{"formula": "cubic perovskite barium metatitanate", "case": "-2.4% biaxial strain in the (001) plane", "experiment": "unstrained BaTiO3 (Pm-3m): band gap = 3.41 eV (thermal gap from high-temperature equilibrium conductivity (above 600 C), conductivity minimum vs PO2)", "xc": "PBE0", "calculated band gap [eV]": 4.0}